Calculated properties

Crystal	Space group	Functional	Computed smallest valence-to-conduction band gap at the same k-point [eV]
Te2Se	Pnnm	HSEsol	0.739